Formula, Space group, System, Theory, Remark, Result
reaction [CH3][N]1[Si]2[N]([CH3])[C]12[CH3]* → cyclo[C(CH3)(NCH3)N(CH3)Si]* on Ni/Si-terminated NiSi(010) (axes b < a < c), -, -, r²SCAN+rVV10//rev-vdW-DF2, not checked against measurements; a bond is so stretched that an adsorbate may be little more than its pieces, reaction energy at infinite separation of the adsorbed species 0.12 eV
NH-precovered Ir(211) (9.1 NH per nm²) with adsorbed N2H4, -, slab cell with a surface area of 1.09 nm², r²SCAN+rVV10//rev-vdW-DF2, the same calculation in rev-vdW-DF2 missed its lab check on clean surfaces, ΔE_ads (negative for stable adsorption) -1.50 eV; change in adsorption energy relative to the clean surface (positive = weaker binding) 0.84 eV
reactant complex of the gas-phase oxidative addition Ru(cymene) + Si2H6 → Ru(cymene)(SiH3)2, -, triplet; cymene: p-cymene, r²SCAN-D4//ωB97X-D3(BJ) (ωB97X-V for some structures), not checked against measurements, ΔH(298 K) relative to separated reactants -14.0 kJ/mol
hydroxylated m-HfO2(-111) with terminal and bridging OH coverages of 2.3 and 2.3 nm⁻², -, "surface Hf atom (bonded to 7 O; 1.8 Å below the adsorbate-free surface's top heavy atom) beside intact adsorbed TaF5, surface concentration Γ = 0.76 nm⁻²", r²SCAN+rVV10, "partly dissociated, with a bond stretched by over 18%; a bond of the surface opens", d_min(Hf–O) 2.05 Å; longest Hf–O bond length 2.26 Å
elemental ruthenium (Ru), #194, "Mo-H pair (Mo on Ru's site and interstitial H), 96-site cell, d_pair = 4.51 Å, 1 host neighbor in common, CN(H–Ru) = 6", PBEsol on rescaled r²SCAN geometries, not checked against measurements, binding energy Eb (positive values indicate an attractive interaction) 0.008 eV
gas-phase dissociative ionization e⁻ + MoOCl(NMe2) → MoOCl + NMe2⁺ (rearranged) + 2 e⁻, -, -, ωB97M-V//ωB97X-D3(BJ), not checked against measurements; a ground state's spin is unsure, thermochemical threshold at 0 K 9.06 eV
Al adlayer on the Rh(100) surface, -, slab cell with a surface area of 1.16 nm², r²SCAN+rVV10//rev-vdW-DF2, not checked against measurements, "E_form per adsorbate (mean, 12.0 nm⁻², μ_Al = bulk Al) -1.63 eV; E_form per adsorbate (mean, 13.8 nm⁻², μ_Al = bulk Al) -1.52 eV"
rhenium (Re), #194, "scandium diffusing by the vacancy mechanism, on the Re sublattice, in a pair with one Re vacancy", optB86b-vdW on r²SCAN geometries, not checked against measurements, "barrier to migration parallel to the (001) plane 1.67 eV; Em (3D), upper bound 1.79 eV; highest transition-state energy among the impurity hops, referenced to the ground-state impurity–vacancy complex 0.12 eV; solute–vacancy binding energy (positive = attractive) 0.50 eV"
WSi2, I4/mmm, "dissolved Ca, rich limits set by the pure elements or spontaneous vacancies, ignoring other compounds", optB86b-vdW on r²SCAN geometries, the same calculation in r2SCAN missed its lab check; may not be converged with the cell's size; this route is in doubt, "equilibrium activation energy Q for diffusion via Si vacancies in the W-rich limit, measured from its lowest-energy site 1.98 eV; equilibrium activation energy Q for diffusion via Si vacancies in the Si-rich limit, measured from its lowest-energy site 3.37 eV"
"Hf0.5Zr0.5O2:Sc,W (12.5 and 6.25 cat%, respectively) in the monoclinic P21/c phase", -, "zero stress, one Hf13Zr13Sc4W2O64 special quasirandom structure (SQS)", r²SCAN+rVV10, -, density 7.703 g/cm3; effective polar-mode frequency 344 cm^-1
bare Cu2O(111), -, "surface O atom (bonded to 3 Cu, and to Al of the adsorbate; 0.4 Å below the adsorbate-free surface's top heavy atom) beside reacted AlMe3 (split into CH3Al (on O), CH3 (on O) and CH3CuO (with CuO from the slab, with no bond to the surface)), coverage 0.81 per nm²", HSE06 ΔSCF on r²SCAN+rVV10 geometries, "its lab check passed, but had no case like this; another termination may be more stable; the surface is metastable, as it has a lower form; includes a rearrangement of the slab; other products may be lower", binding energy Eb of the oxygen 1s level with respect to the vacuum level of the surface without adsorbates (calibrated to one measured line) 535.69 eV; XPS chemical shift of O 1s from the substrate component 0.02 eV
AlMo3, #223, "cadmium diffusing by the vacancy mechanism, on the Mo sublattice, in a pair with one Mo vacancy", optB86b-vdW on r²SCAN geometries, not checked against measurements; an upper bound; activation energies built on it missed their lab check, "diffusion barrier along [010] 3.83 eV; Em (3D), upper bound 4.28 eV; highest transition-state energy among the impurity hops, referenced to the ground-state impurity–vacancy complex 2.49 eV"
Co/Si-terminated CoSi2(110) with adsorbed CHCHNH2, -, -, rev-vdW-DF2, -, "shortest interfacial C–Si bond, adsorbate C to surface Si 1.87 Å; shortest interfacial C–Co bond, adsorbate C to surface Co 2.02 Å; shortest interfacial N–Si bond, adsorbate N to surface Si 1.97 Å; intra-adsorbate C–H bond length 1.09 Å; C-C bond length of the adsorbed species 1.42 Å; intra-adsorbate C–N bond length 1.50 Å"
an extra C atom in amorphous Ti42C17N41, -, mean over cells, r2SCAN, "not checked against measurements; the glass itself settled at a site, which makes this unsure; a most stable site has a host atom moved to another place, and a lower one may have been missed; an unconverged hop may be higher; the glass itself settled at a saddle, which makes this unsure; one hop may have a higher saddle; exchange with the host's own atoms wasn't searched, and may be easier; a learned potential made the glass", zero-point vibrational correction to Ea for diffusion -0.04 eV
wurtzite ZnO, P63mc, "Ag on Zn's site next to interstitial H, charge +1, spin 1/2, about Cs symmetry, nucleus: O with 4 Zn at 1.96 to 2.04 Å, 3.09 Å from the atom with the most spin", DD-PBE0 on HSE06 geometries, sensitive to the k-mesh, ¹⁷O isotropic hyperfine coupling constant -8.76 MHz; electron–nuclear dipolar coupling constant T for ¹⁷O (A∥ = A_iso + 2T) -2.19 MHz; ¹⁷O quadrupolar coupling constant CQ 0.39 MHz; integrated spin magnetization in the atom's Voronoi volume 0.013 electrons
"bare, unpassivated (10-10) AlN", -, "surface N atom (bonded to 3 Al, and to Zn of the adsorbate; level with the adsorbate-free surface's top heavy atom) beside the adsorbed product of the step ZnEt2 → ZnEt* + Et*, surface concentration Γ = 1.08 nm⁻²", r²SCAN ΔSCF on r²SCAN+rVV10 geometries, "its lab check passed, but had no case like this; the product may have lower forms", "binding energy Eb of the nitrogen 1s level with respect to the vacuum level of the surface without adsorbates (calibrated to one measured line) 401.12 eV; XPS chemical shift of N 1s from the substrate component 0.02 eV; N 1s core-level shift excluding final-state screening, relative to the same line of the substrate 0.05 eV; final-state component of the N 1s CLS (referenced to the substrate line) -0.03 eV"